Simulation summary

Cr10W [C2/m, no. 12], +1% biaxial strain in the (010) plane | HSEsol | density of states within about 0.4 eV of the Fermi level: 0.448 states/eV per atom
STeW [F-43m, no. 216] | DFT-r2SCAN | density of states within about 0.4 eV of the Fermi level: 0.641 states/eV per atom
FeGa4 [P4/mmm] | DFT-r2SCAN | density of states within about 0.4 eV of the Fermi level: 0.427 states/eV per atom | spin polarisation near the Fermi level: -5.97 % | largest spin moment on one atom: 2.391 μB
C3GaTi4 MAX phase, -2% biaxial strain in the (0001) plane | DFT-PBEsol | density of states within about 0.4 eV of the Fermi level: 0.275 states/eV per atom | energy relative to the unstrained cell: 13.91 meV/atom | mean in-plane stress, positive in tension: -9.790 GPa
In3Ni4Sb2Sn3 [R3m, no. 160] | DFT-r2SCAN | density of states within about 0.4 eV of the Fermi level: 0.365 states/eV per atom
B6Mn2Sc [Immm, no. 71], spins ferromagnetic | DFT (LDA) | density of states within about 0.4 eV of the Fermi level: 0.467 states/eV per atom | spin polarisation near the Fermi level: 4.17 % | largest spin moment on one atom: 0.436 μB
Al2CuIr2Ni [P4mm, no. 99] | DFT (LDA) | density of states within about 0.4 eV of the Fermi level: 0.543 states/eV per atom
Pt2Ni3TiAl6 [Amm2], +2.25% uniaxial strain along [100] | DFT-r2SCAN (remark: doubtful: the average over energy may be far from the value at the Fermi level itself, and can even change the other way) | density of states within about 0.4 eV of the Fermi level: 0.434 states/eV per atom
Ag12Sn2BiP [I4/mmm] | BEEF-vdW | density of states within about 0.4 eV of the Fermi level: 0.290 states/eV per atom
CaGa6Ni2Pd2 [Amm2, no. 38] | DFT-HSE06 | density of states within about 0.4 eV of the Fermi level: 0.298 states/eV per atom
Ga6MnZn6 [C2/m, no. 12] | DFT-PBEsol | density of states within about 0.4 eV of the Fermi level: 0.428 states/eV per atom | spin polarisation near the Fermi level: -24.66 % | largest spin moment on one atom: 2.236 μB
Ag2SnGeSi2P6 [P1], P1 order with 57% unlike pairs | DFT-PBEsol | density of states within about 0.4 eV of the Fermi level: 0.159 states/eV per atom | energy relative to the P1 order with 71% unlike pairs: 1.336 meV/atom
Ti5Co2 [C2/c], +2% uniaxial strain along [010], other dimensions held | DFT-HSE06 (remark: doubtful: the average over energy may be far from the value at the Fermi level itself, and can even change the other way) | density of states within about 0.4 eV of the Fermi level: 0.421 states/eV per atom
SSeTa [R3m, no. 160], R3m order with 30% unlike pairs | mBEEF | density of states within about 0.4 eV of the Fermi level: 0.627 states/eV per atom
Nb3Ni4Ru5 [Pmmm, no. 47], -1% biaxial strain in the (100) plane | WC | density of states within about 0.4 eV of the Fermi level: 0.845 states/eV per atom
Ta8N [P42/mnm] | DFT-HSE06 | density of states within about 0.4 eV of the Fermi level: 0.617 states/eV per atom